DFT results

At the r²SCAN+rVV10 level, Ta(NtBu)(NEt2)3 adsorbed on hydroxylated monoclinic HfO2(-111), with 2.3 terminal OH and 2.3 bridging OH per nm² (coverage 0.57 per nm², intact) (remark: at best metastable, as a reacted form is lower in r2SCAN+rVV10) shows a minimum H-Hf distance between adsorbate H and surface Hf of 2.61 angstrom, a minimum H-bond length, surface O-H···N (H···acceptor distance) of 2.26 angstrom and a largest change in Ta–N bond distance upon adsorption of 0.018 angstrom.